Computed values

We ran DFT-PBE on a 2D sheet of MoSeTe (+2.4% equibiaxial in-plane strain) and found that its E_vac − E_CBM is 4.2 eV. We ran DFT (r2SCAN) on a 2D sheet of BrClP2Zr2 (+2% equibiaxial in-plane strain) (remark: doubtful) and found that its E_vac − E_CBM is 3.9 eV.